Computed values

* tetragonal Pb4HgTeSe4 (I4/m, #87): HSE06 theoretical bandgap 0.00 eV
* tetragonal In2Te5 (I4/m, #87): PBEsol enthalpy of formation -0.20 eV per atom; vs experiment: In2Te5 (phase not stated): formation enthalpy -191.7 kJ/mol
* Ta4W5 (P-3m1): rMS-RPBEl average volume per atom 16.5 Å³/atom
* Si5C2Ge3 (R3m), at 4 GPa: PBEsol average volume per atom 15.7 Å³/atom
* triclinic GaPS2TeSe (P1, #1): PET-OMAD-S (machine-learned potential) (remark: without LO-TO splitting) highest-frequency Γ mode without LO–TO splitting 499 cm^-1
* GaAl3P2Sb2 (P-4m2): PET-OMat-S (machine-learned potential) Hill shear modulus 33.78 GPa, Young's modulus E in the Hill approximation 85.56 GPa, stiffness matrix element C11 112.9 GPa, stiffness matrix element C12 27.08 GPa, stiffness matrix element C13 46.35 GPa, stiffness matrix element C33 84.53 GPa
* monoclinic AlCu (Cm, #8): r2SCAN bulk resistivity at room temperature 8.4 μΩ-cm; vs experiment: AlCu (body-centered orthorhombic): resistivity 11.4 μΩ cm
* hexagonal La2O3 (P-3m1, #164), +1.5% strain along [1-100], no Poisson relaxation: WC energy relative to the unstrained structure 2.406 meV atom⁻¹, longitudinal stress in uniaxial tension (+) or compression (−) 3.143 GPa
* orthorhombic WPd2 (Immm, #71): r2SCAN density of states N(E) averaged over approximately EF ± 0.2 eV 0.544 states/eV per atom, average electron speed at the Fermi level 5.214 10⁵ m/s, Drude plasma energy ħω_p averaged over directions 5.510 eV, ⟨ρλ⟩ (orientational average) 9.906 10⁻¹⁶ Ω m²
* rhombohedral LaFClI (R3m, #160), under biaxial strain of -1.5% in the (0001) plane: HSE06+BSE (remark: doubtful) exciton binding energy (lowest direct state) 0.833 eV, optical gap (lowest bright exciton) 3.227 eV, real part of the complex refractive index at 589 nm with excitonic effects 2.117
* CsCaCO3F (P-6m2), on the lattice of CsSrCO3F: r2SCAN average nearest-neighbour interatomic distance 1.880 angstrom, average distance from the Ca site to its 8 nearest neighbors 2.639 angstrom
* monoclinic La4Ni3Ir (Pm, #6): PET-OMat-S (machine-learned potential) enthalpy of formation -0.36 eV per atom